{"compound": "HgSnGaF6", "space_group": "P3", "method": "rVV10", "density [g/cm³]": 6.287, "mean distance to the nearest neighbour [Å]": 2.068, "lattice constant a [Å]": 5.740, "lattice constant c [Å]": 4.657, "mean distance from the Hg site to its 6 nearest neighbours [Å]": 2.675}